DFT-PBEsol predicts that LaPdAl in Pnma (on the lattice of GdPdAl) has a near-Fermi-level density of states (DOS, window half-width ≈ 0.4 eV) of 0.500 states/eV per atom.
DFT-r2SCAN gives HfZrTaNbSn2 in Aem2 a near-Fermi-level density of states (DOS, window half-width ≈ 0.4 eV) of 0.527 states/eV per atom and an energy relative to the C2 ordering of 0.132 meV per atom.
r2SCAN-L predicts that CrZn3Se4 in P-43m (spins alternating (001) planes) has a near-Fermi-level density of states (DOS, window half-width ≈ 0.4 eV) of 0.517 states/eV per atom and a max. atomic spin moment m_s of 3.487 Bohr magnetons.
optPBE-vdW gives ordered PbGe0.25Si1.75 in P3m1 (on the lattice of Sn4GeSi7) a near-Fermi-level density of states (DOS, window half-width ≈ 0.4 eV) of 0.276 states/eV per atom.
DFT-PBEsol gives Cu2TlAlSe4 in Aem2 a near-Fermi-level density of states (DOS, window half-width ≈ 0.4 eV) of 0.181 states/eV per atom and an energy relative to the I-42m ordering of 27.41 meV per atom.
DFT-PBEsol gives Ti2TaMoC3 in P-1 (-1% biaxial strain in the (010) plane) a near-Fermi-level density of states (DOS, window half-width ≈ 0.4 eV) of 0.422 states/eV per atom, a strain energy E_s of 3.334 meV per atom and an average in-plane normal stress (+ tensile, − compressive) of -4.741 GPa.
DFT-PBEsol gives Ir6SnGe in P42/mcm a near-Fermi-level density of states (DOS, window half-width ≈ 0.4 eV) of 0.686 states/eV per atom and an energy relative to the I-42m ordering of 14.49 meV per atom.
LDA (VWN) predicts that WSb2 in Pa-3 has a near-Fermi-level density of states (DOS, window half-width ≈ 0.4 eV) of 1.455 states/eV per atom.
rVV10 gives ordered Zr0.2Ti0.8Se2 in P-3m1 a near-Fermi-level density of states (DOS, window half-width ≈ 0.4 eV) of 0.399 states/eV per atom.
r2SCAN+SOC gives Mo5Ge3 in I4/mcm (-0.75% uniaxial strain along [001]) a near-Fermi-level density of states (DOS, window half-width ≈ 0.4 eV) of 0.625 states/eV per atom.
DFT-PBEsol gives ordered Al0.625Ga0.375P0.5As0.5 in P1 (-4.5% uniaxial strain along [100], other dimensions held) a near-Fermi-level density of states (DOS, window half-width ≈ 0.4 eV) of 0.264 states/eV per atom, a strain energy E_s of 16.38 meV per atom and a σ (uniaxial, tension positive) of -7.355 GPa.
DFT-HSE06 gives ordered Mg0.5Zn0.5ZrPt2 in R-3m (R-3m order with 100% unlike pairs) a near-Fermi-level density of states (DOS, window half-width ≈ 0.4 eV) of 0.430 states/eV per atom.